DFT results

Task: estimate the DFT-HSE06 result for Mg on B's site next to Si on B's site in BN [F-43m] (charge +1, spin 1/2, about Cs symmetry, nucleus: Si with 4 N at 1.65 to 1.69 Å, part of the defect, 4.29 Å from the atom with the most spin) (remark: the isotropic part lacks core polarization).
Answer: Fermi-contact hyperfine coupling a for silicon-29 1.29 MHz and anisotropic ²⁹Si hyperfine constant b (A∥ = a + 2b) -0.43 MHz

Task: estimate the DD-PBE0 on HSE06 geometries result for substitutional Au neighboring substitutional In in diamond cubic Si [Fd-3m, No. 227] (charge +1, spin 1/2, about Cs symmetry, nucleus: Si with 3 Si at 2.33 to 2.37 Å and 1 Au at 2.43 Å, 4.15 Å from the atom with the most spin, mean of 2 alike) (remark: rough, as it's sensitive to the k-mesh; the isotropic part lacks core polarization).
Answer: Fermi-contact hyperfine coupling a for silicon-29 -11.8 MHz and anisotropic ²⁹Si hyperfine constant b (A∥ = a + 2b) -7.63 MHz